First-principles data

When H$_2$O on Mo(110) with one threefold-hollow O per two surface Mo atoms in a (2×1) arrangement (undissociated, 0.89 molecules/nm²) is calculated with rev-vdW-DF2, the shortest bond from adsorbate O to surface Mo is 2.33 Å.